Computed values

IrPt<sub>3</sub>Zn<sub>4</sub> (space group P4/mmm, no. 123) by r2SCAN meta-GGA → volume 14 Å³/atom